Computed values

At the DFT (r2SCAN) level, InGa3Sb4 (P-43m) (remark: doubtful: it includes the strain energy of another functional's geometry) shows a formation enthalpy of -0.23 eV per atom.
According to DFT-PBEsol, pyrite-type PdSb2 (001) (12.9 Å film) has a work function φ of 4.52 eV.
At the DFT-PBE level, Co2NiSi6 (cobalt nickel silicide) (Immm, no. 71) shows an electronic DOS in a window of about ±0.2 eV centered on the Fermi energy of 0.246 states/eV per atom.
According to PBE+D3(BJ), a sheet of 3R-NbS2 (R3m) (5 layers) has a work function φ of 6.09 eV.